Simulation summary

formula, space group, method, K 3p PDOS per atom integrated over occupied states, occupied K 3p band centre relative to the VBM [eV], F 2p PDOS per atom integrated over occupied states, occupied F 2p band centre relative to the VBM [eV]
K₂Li₂SrF₇, C2/m, r2SCAN, 6.0, -9.44, 5.7, -1.14